Calculated properties

PtCa [No. 221]
functional: DFT (r2SCAN)
theoretical density: 9.39 g/cm^3
cohesion energy: 4.80 eV per atom
density of states at the Fermi level: 0.24 per eV per atom